Computed values

[optB88-vdW] Mo2IrRh (P4/mmm): E_form = -0.26 eV/atom